## monoclinic V₂O₃F (P2₁, monoclinic)
r2SCAN+U results
net moment: 0.5 μB per atom

## tetragonal K₂MnCl₅ (P4/mmm, tetragonal), transition: Néel
r2SCAN linear response results
Curie-Weiss temperature by linear response: -262 K
magnon bandwidth by linear response: 38 meV
magnon speed by linear response: 27.9 km/s

## cubic CsTlBr₃ (Fm3̄m, cubic)
r2SCAN+rVV10 results
net moment: 0.0 μB per atom

## IrCu3Al6 (P3m1)
r2SCAN results
energy of formation: -0.4 eV per atom

## tetragonal Fe₃Co₂Ga (P4/mmm, tetragonal)
r2SCAN results
largest atomic moment: 3.05 μB
magnetisation: 1.88 T
size of the spin polarisation at Fermi level: 7 %
lead of parallel spins over the best other order: 108 meV per magnetic atom

## Rb3NiF7 (P4/mbm)
r2SCAN results
density: 4.06 g/cm³
energy above competing phases: 4 meV/atom
cohesive energy: 3.75 eV/atom

## orthorhombic CuAuO₂ (Imma, orthorhombic)
r2SCAN results
volume: 14 Å³ per atom

## Co2Pt (Cmcm), double counting: fixed, kelvin: 600
PBEsol+DMFT at 600 K with a fixed double counting results
magnetic ions' share of the states at the poorer edge of the gap by DMFT, taken as 0 if there is no gap or a wide band sets it: 0.0 %

## triclinic Li₄WO₅ (P1̄, triclinic)
PBE results
density: 5.28 g/cm³
energy above competing phases: -63 meV/atom
cohesive energy: 5.26 eV/atom

## monoclinic VS₄ (C2/c, monoclinic)
r2SCAN+rVV10 results
volume: 22 Å³ per atom

## orthorhombic Au₄BrCl₃ (Pmm2, orthorhombic), gap: HSE06, wavelength: 589, thickness: 500
r2SCAN+D4 with independent particles and HSE06's gap, where absorption reaches 1 per μm results
remark: by direct transitions alone, 0.45 eV above the indirect gap
photon energy at which absorption reaches 1 per μm: 3.14 eV

## tetragonal Cs₂KAuF₆ (P4/mmm, tetragonal)
r2SCAN+rVV10 results
computed band gap: 0.8 eV